DFT results

crystal, space group, case, theory, result
CaSr3, P6_3/mmc, -, DFT (LDA), V/N 44.1 Å3/atom
B2NP, R3m, "neutral boron-on-phosphorus antisite, relative to the pure elements, supercell of 28 atoms", DFT (r2SCAN), E_f 0.98 eV
SnPb2Si3Ge6, Cm, -, DFT (LDA), V/N 24.2 Å3/atom
InAl2F9, P-3m1, -, DFT (PBEsol), V/N 13.6 Å3/atom